Computed values

Task: estimate the hybrid DFT (HSE06) result for FeSr2AsO6 (space group I4/m) (ferromagnetic) (remark: doubtful: it includes the strain energy of another functional's geometry).
Answer: heat of formation -2.2 eV per atom

Q: What does DFT (PBEsol) give for PtCuSr3O6 (space group C2/c)?
A: The heat of formation is -2.0 eV per atom.

Q: What does DFT (PBEsol) give for BaSrAu2S2Cl2 (space group P4mm)?
A: The heat of formation is -1.3 eV per atom.

Q: What does DFT (r2SCAN) give for TiNiCa3O6 (space group R-3c)?
A: The heat of formation is -2.9 eV per atom.